DFT results

Compound & Symmetry & Functional & Remark & Theoretical band gap [eV] \\
\hline
Pu$_{2}$Pd$_{2}$In & P4/mbm, #127 & HSE06 hybrid DFT & not the ground state & 0.00 \\